Calculated properties

Crystal  System  Theory  Remark  Result
the aqueous cleavage of the Y-O bond of Y(OH)2(H2O)-OSi(OH)3 (a cluster model of a silicate of Y) by acid hydrolysis with H3O⁺  3 further explicit waters, etchant at 1 mol/L, hydrolysis  LC-ωPBE-D3(BJ)/SMD//B3LYP-D4  this method missed its lab check; includes the metal's uptake of water; the metal may hold too few waters; forms with a further bridge, which can be much lower, were left out  Gibbs free energy of association of the separated reactants into the reactant complex at 25 °C -93.7 kJ/mol; Gibbs free energy of the product complex relative to the separated reactants at 25 °C -78.7 kJ/mol
aqueous Ge-Si scission with F⁻ as the etching species (GeH₂F-SiH₃ cluster for SiGe)  1 M etchant, +3 explicit H2O, direct reaction, no adduct formed  ωB97M-V/C-PCM//B3LYP-D4  this method missed its lab check  Gibbs free energy of association of the separated reactants into the reactant complex at 25 °C 46.4 kJ/mol; Gibbs energy of the first transition state relative to the separated reactants (Ge-F forms, Ge-O forms and Ge-Si breaks, 25 °C) 134.1 kJ/mol; G(intermediate) − G(separated reactants) at 25 °C (bond broken, new group on the center) 125.3 kJ/mol; ΔG of TS2 vs. separated reactants (H transfer, 25 °C) 125.3 kJ/mol; Gibbs free energy of the product complex relative to the separated reactants at 25 °C -18.2 kJ/mol
hydrolysis of the Hf–O bond in the HfO₂ cluster model Hf(OH)₃-OHf(OH)₃ by H2O in aqueous solution  no extra explicit H2O, [etchant] = 1 M, hydrolytic pathway  ωB97M-V/C-PCM//B3LYP-D4  this method missed its lab check; includes the metal's uptake of water; the metal may hold too few waters; forms with a further bridge, which can be much lower, were left out  Gibbs free energy of association of the separated reactants into the reactant complex at 25 °C -35.1 kJ/mol; transition-state Gibbs energy with respect to the separated reactants (Hf–O scission, 25 °C) 38.9 kJ/mol; Gibbs free energy of the product complex relative to the separated reactants at 25 °C 43.1 kJ/mol
H₃PO₄-promoted hydrolytic scission of the Si–O bond of Si(OH)₂-O in the cyclic cluster Si(OH)₂O(SiH₂O)₂ modelling strained SiO₂, in water  3 extra explicit H2O, [etchant] = 1 M, associative pathway  ωB97M-V/C-PCM//B3LYP-D4  this method missed its lab check  Gibbs free energy of association of the separated reactants into the reactant complex at 25 °C 21.8 kJ/mol; ΔG of the first intermediate (adduct) vs. separated reactants at 25 °C 48.9 kJ/mol
the aqueous oxidation of the Ge-Si bond of Ge(OH)F2-SiH3 (a cluster model of SiGe) by H2O2  3 further explicit waters, etchant at 1 mol/L, multistep oxidation  ωB97M-V/C-PCM//B3LYP-D4  this method missed its lab check  Gibbs free energy of association of the separated reactants into the reactant complex at 25 °C 12.6 kJ/mol; Gibbs energy of the first intermediate relative to the separated reactants (with the bond broken and nothing in its place, 25 °C) -30.7 kJ/mol; G(INT2) − G(separated reactants) at 25 °C (bond cleaved, no new bond in its place) -46.8 kJ/mol; Gibbs energy of the third transition state relative to the separated reactants (Si-O forms, Si-O breaks and 2 H transfers, 25 °C) 24.0 kJ/mol; Gibbs energy of the third intermediate relative to the separated reactants, with the bond broken and nothing in its place, 25 °C -32.5 kJ/mol; ΔG_TS4 relative to the sum of the isolated reactants (transfer of 2 H, T = 25 °C) -26.5 kJ/mol
wet etching of the B-O bond of [B(OH)₃-OSiH₃]⁻ by HF (cluster model of borosilicate glass)  3 more waters included explicitly, 1 mol dm⁻³ etchant, proceeds dissociatively  DLPNO-CCSD(T)/CBS//B3LYP-D4 plus ωB97M-V/SMD solvation  this method missed its lab check  Gibbs free energy of association of the separated reactants into the reactant complex at 25 °C 5.1 kJ/mol; Gibbs energy of the first transition state relative to the separated reactants, B-O breaks, 25 °C 25.6 kJ/mol; free-energy change at 25 °C from the separated reactants to the intermediate with the bond broken and the site left vacant -23.1 kJ/mol; ΔG‡(TS2) with respect to the separated reactants for B–F bond formation at 25 °C 12.9 kJ/mol; Gibbs free energy of the product complex relative to the separated reactants at 25 °C -10.7 kJ/mol
aqueous-phase Si–N bond cleavage by H2O in the silicon nitride model cluster SiF₃-NHSiH₃  1 extra explicit H2O, pure water, associative mechanism  ωB97M-V/C-PCM//B3LYP-D4  this method missed its lab check  Gibbs free energy of association of the separated reactants into the reactant complex at 25 °C 18.2 kJ/mol; Gibbs free energy of the first transition state (Si-O bond formation) relative to the separated reactants at 25 °C 19.2 kJ/mol; ΔG of the first intermediate (adduct) vs. separated reactants at 25 °C 14.1 kJ/mol; Gibbs free energy of TS2 (2 H transfers) relative to the separated reactants at 25 °C 67.4 kJ/mol; ΔG(separated reactants → adduct Int2) at 25 °C -20.4 kJ/mol; Gibbs free energy of the product complex relative to the separated reactants at 25 °C -42.5 kJ/mol
Si(SiH₃)(OH)₂-H cluster (silicon model) with its Si-H bond oxidized by peracetic acid and HF in aqueous solution  3 additional explicit water molecules, 1 M preassociated etchant, stepwise oxidation  r2SCAN-D4/SMD//B3LYP-D4  this method missed its lab check  Gibbs free energy of association of the separated reactants into the reactant complex at 25 °C 6.2 kJ/mol; ΔG_TS1 vs. isolated reactants (Si–O bond making plus 3 H transfers, T = 25 °C) 47.6 kJ/mol; free energy ΔG of the reaction intermediate referenced to infinitely separated reactants (adduct, 25 °C) 41.8 kJ/mol; relative Gibbs free energy of transition state 2 vs. separated reactants, H–O bond forming, Si–H and O–O bonds breaking and 4 H transfers, at 25 °C 49.0 kJ/mol; Gibbs free energy of the product complex relative to the separated reactants at 25 °C -458.7 kJ/mol